r²SCAN-D4/SMD//B3LYP-D4 with 12 explicit outer waters run on aqueous-phase deprotonation step [Ni(C6H6O7)(H2O)3] → [Ni(C6H5O7)(H2O)3]⁻ + H⁺, ligand, in any protonation state: citrate (remark: the same calculation in ωB97M-V/SMD missed its lab check; the method's mean absolute error on like measurements is 2.6 log units) finished: pKa at 25 °C = 2.0
r2SCAN run on AlN (wurtzite), Ca content 8.33% and Hf content 8.33% of cation sites, (0001) film, biaxial strain ε = -3%, one quasi-random cation arrangement in an Al40Ca4Hf4N48 cell (remark: not checked against measurements) finished: longitudinal sound speed along c at open circuit = 9.44 km/s